{"formula": "underdense amorphous InGaZnO4 of density 5.24 g/cm³", "case": "O atom (bonded to 1 In, 1 Ga and 1 Zn; 3.18 Å from the defect) at an O vacancy (charge 0; the missing O was bonded to 1 Ga and 2 Zn; nearest metals Ga at 1.4 Å, Zn at 1.6 Å, Zn at 2.4 Å, Zn at 3.2 Å and In at 3.5 Å)", "xc": "r²SCAN", "remark": "such values missed their lab check; a learned potential made the glass", "¹⁷O quadrupolar coupling constant C_Q [MHz]": 5.19, "asymmetry parameter of the nuclear quadrupole interaction": 0.27}